According to r2SCAN+rVV10, averaged at 300 K, InI (indium(I) iodide) (space group Fm-3m) has an avg. mh* of 0.24 m0.
According to r2SCAN+rVV10, averaged at 300 K, Co₂Ge₃Te₃ (space group R-3) has an avg. mh* of 0.16 m0.
At the a calculation of effective masses (r2SCAN on HSE06+D3's structure, without spin-orbit coupling) level, YCuOSe (space group P4/nmm) shows an avg. mh* of 0.83 m0, an electron effective mass for density of states calculations of 0.32 m0, an effective electron mass mn* in the direction of lowest mass of 0.28 m0, an effective electron mass mn* in the direction of largest mass of 0.46 m0, an interband spacing to the next-higher band at the electron band edge of 0.52 eV and a valence-band DOS effective mass of 2.25 m0.
At the r2SCAN+rVV10, averaged at 300 K level, CsCd2AsI2 (space group P-4m2) shows an avg. mh* of 0.61 m0.
According to a calculation of effective masses (r2SCAN on HSE06+D3's structure, without spin-orbit coupling), SnGeI₄ (space group P2/m) has an avg. mh* of 0.98 m0, an electron effective mass for density of states calculations of 0.41 m0, an effective electron mass mn* in the direction of lowest mass of 0.25 m0, an effective electron mass mn* in the direction of largest mass of 1.42 m0, an interband spacing to the next-higher band at the electron band edge of 0.49 eV and a valence-band DOS effective mass of 1.81 m0.
According to r2SCAN, averaged at 300 K, GaSi₃P (space group Pmn2₁) has an avg. mh* of 0.37 m0.
At the r2SCAN+rVV10, averaged at 300 K level, K₂CdSn (space group Cmcm) shows an avg. mh* of 0.76 m0.
According to PBE, averaged at 300 K, Tl₂YSbS₄ (space group P2/m) has an avg. mh* of 0.48 m0.
At the r2SCAN, averaged at 300 K level, SiS₂ (silicon disulfide) (space group P-4m2) shows an avg. mh* of 0.97 m0.
At the r2SCAN+rVV10, averaged at 300 K level, Rb₂BiInBr₆ (space group P-1) shows an avg. mh* of 0.23 m0.
According to r2SCAN, averaged at 300 K, Na₂Sn₂O₃ (space group Pmn2₁) has an avg. mh* of 0.50 m0.
At the r2SCAN, averaged at 300 K level, Cd₃AsSeCl (space group Cm) shows an avg. mh* of 0.45 m0.
According to a calculation of effective masses (r2SCAN on HSE06+D3's structure, without spin-orbit coupling), GaSeCl (space group P3m1) has an avg. mh* of 1.25 m0, an electron effective mass for density of states calculations of 0.23 m0, an effective electron mass mn* in the direction of lowest mass of 0.16 m0, an effective electron mass mn* in the direction of largest mass of 0.49 m0, an interband spacing to the next-higher band at the electron band edge of 3.34 eV and a valence-band DOS effective mass of 2.22 m0.
At the r2SCAN, averaged at 300 K level, PbSnI₄ (space group P2/m) shows an avg. mh* of 1.08 m0.
According to r2SCAN+rVV10, averaged at 300 K, Sr₃Sc₂O₅I₂ (space group Cmmm) has an avg. mh* of 1.17 m0.
At the r2SCAN, averaged at 300 K level, CuNbO₃ (space group R3c) shows an avg. mh* of 3.39 m0.
At the r2SCAN, averaged at 300 K level, orthorhombic germanium selenide shows an avg. mh* of 0.38 m0.
According to PBE, averaged at 300 K, TlSbS₂ (thallium antimony sulfide) (space group C2/c) has an avg. mh* of 0.686 m0.
At the r2SCAN+rVV10, averaged at 300 K level, Rb3Sb2Br9 (space group P-3m1) shows an avg. mh* of 0.85 m0.
According to r2SCAN, averaged at 300 K, CaMgGe₂O₆ (space group R3) has an avg. mh* of 5.18 m0.
At the a calculation of effective masses (r2SCAN on HSE06's structure, without spin-orbit coupling) level, TlNbO₄ (space group P2/c) shows an avg. mh* of 1.97 m0, an electron effective mass for density of states calculations of 1.60 m0, an effective electron mass mn* in the direction of lowest mass of 0.64 m0, an effective electron mass mn* in the direction of largest mass of 1.63 m0, an interband spacing to the next-higher band at the electron band edge of 0.61 eV and a valence-band DOS effective mass of 7.10 m0.
According to PBE, averaged at 300 K, Sr3WP4 (space group I-43m) has an avg. mh* of 0.48 m0.
According to r2SCAN+rVV10, averaged at 300 K, B₂SeS (space group P6₃mc) has an avg. mh* of 0.59 m0.
According to r2SCAN+rVV10, averaged at 300 K, InAlSi₂Te₆ (space group R3) has an avg. mh* of 0.53 m0.
At the r2SCAN+D4, averaged at 300 K level, α-BiI (space group C2/m) shows an avg. mh* of 0.78 m0.
At the r2SCAN, averaged at 300 K level, PdZr₂Se₂S₂ (space group Pm) shows an avg. mh* of 0.77 m0.
At the r2SCAN+rVV10, averaged at 300 K level, Cu2WS4 (space group P-42m) shows an avg. mh* of 1.20 m0.
At the r2SCAN, averaged at 300 K level, BiIrTe (space group Pca2₁) shows an avg. mh* of 0.32 m0.
At the r2SCAN+rVV10, averaged at 300 K level, BaSrCa₂Sn₂ (space group P4mm) shows an avg. mh* of 0.86 m0.
According to r2SCAN+rVV10, averaged at 300 K, RhTeCl (space group C2/m) has an avg. mh* of 1.45 m0.
According to r2SCAN, averaged at 300 K, NaLaGe₂Se₄ (space group Cm) has an avg. mh* of 0.55 m0.
According to r2SCAN+rVV10, averaged at 300 K, CaLu2Po4 (space group Imma) has an avg. mh* of 0.43 m0.